{"formula": "NbNiP8 (niobium nickel phosphide)", "sg": "P-31c, No. 163", "xc": "PBEsol", "density [g/cm³]": 4.47, "states at Fermi level [per eV per atom]": 0.42}
{"formula": "NbMoSi4 (niobium molybdenum silicide)", "sg": "P4/mmm, No. 123", "xc": "r2SCAN", "net magnetic moment [μB/atom]": 0.00}